Calculated properties

## rhombohedral Ca5Y3Se8 (R-3m, rhombohedral)
r2SCAN results
formation enthalpy: -2.19 eV atom⁻¹